Computed values

When Si2Te (Cmcm) is calculated with G0W0 from HSE06 with spin-orbit coupling, the signed inversion gap at the G0W0 level (negative when bands are inverted) is 0.76 eV, the G₀W₀ margin of the topological class is 0.76 eV and the lasting inversion energy E_inv at the G_0W_0 level is 0.76 eV.
When GeSeTe (P21/m) is calculated with G0W0 from HSE06 with spin-orbit coupling, the signed inversion gap at the G0W0 level (negative when bands are inverted) is -0.67 eV and the G₀W₀ margin of the topological class is 0.67 eV.
We ran G0W0 from HSE06 with spin-orbit coupling on As4BeGe2Zn (I-42m) and found that its signed inversion gap at the G0W0 level (negative when bands are inverted) is 0.99 eV and its G₀W₀ margin of the topological class is 0.99 eV.
When Bi6Po2Se3Te4 (C2/m) is calculated with G0W0 from HSE06 with spin-orbit coupling, the signed inversion gap at the G0W0 level (negative when bands are inverted) is -0.52 eV, the G₀W₀ margin of the topological class is 0.28 eV and the lasting inversion energy E_inv at the G_0W_0 level is -0.28 eV.
When rock-salt SnTe (Fm-3m) is calculated with G0W0 from HSE06 with spin-orbit coupling, the signed inversion gap at the G0W0 level (negative when bands are inverted) is 0.01 eV, the G₀W₀ margin of the topological class is 0.01 eV and the lasting inversion energy E_inv at the G_0W_0 level is 0.01 eV.
When BiCd2GeNaSr (P21/m) is calculated with G0W0 from HSE06 with spin-orbit coupling, the signed inversion gap at the G0W0 level (negative when bands are inverted) is -0.27 eV, the G₀W₀ margin of the topological class is 0.27 eV and the lasting inversion energy E_inv at the G_0W_0 level is -0.27 eV.
We ran G0W0 from HSE06 with spin-orbit coupling on AsHgNa (Cmcm) and found that its signed inversion gap at the G0W0 level (negative when bands are inverted) is 2.02 eV, its G₀W₀ margin of the topological class is 2.02 eV and its lasting inversion energy E_inv at the G_0W_0 level is 2.02 eV.
We ran G0W0 from HSE06 with spin-orbit coupling on SSb2Te2 (R-3m) and found that its signed inversion gap at the G0W0 level (negative when bands are inverted) is 0.26 eV and its G₀W₀ margin of the topological class is 0.26 eV.
When Bi2Po2S (R-3m) is calculated with G0W0 from HSE06 with spin-orbit coupling, the signed inversion gap at the G0W0 level (negative when bands are inverted) is -1.22 eV, the G₀W₀ margin of the topological class is 0.04 eV and the lasting inversion energy E_inv at the G_0W_0 level is -0.04 eV.
When alpha-GaGeTe is calculated with G0W0 from HSE06 with spin-orbit coupling, the signed inversion gap at the G0W0 level (negative when bands are inverted) is 1.07 eV and the G₀W₀ margin of the topological class is 1.07 eV.
We ran G0W0 from HSE06 with spin-orbit coupling on As3Ga4N (P-43m) and found that its signed inversion gap at the G0W0 level (negative when bands are inverted) is 0.29 eV, its G₀W₀ margin of the topological class is 0.29 eV and its lasting inversion energy E_inv at the G_0W_0 level is 0.29 eV.
We ran G0W0 from HSE06 with spin-orbit coupling on LiCa2BiO (P4/mmm) and found that its signed inversion gap at the G0W0 level (negative when bands are inverted) is 1.16 eV, its G₀W₀ margin of the topological class is 1.16 eV and its lasting inversion energy E_inv at the G_0W_0 level is 1.16 eV.
We ran G0W0 from HSE06 with spin-orbit coupling on BiInO2 (P63/mmc) and found that its signed inversion gap at the G0W0 level (negative when bands are inverted) is 0.59 eV, its G₀W₀ margin of the topological class is 0.59 eV and its lasting inversion energy E_inv at the G_0W_0 level is 0.59 eV.